Computed values

[r²SCAN] hcp Ru (43-73) twin boundary (remark: a lower structure may exist): minimum Ru–Ru separation = 2.37 Å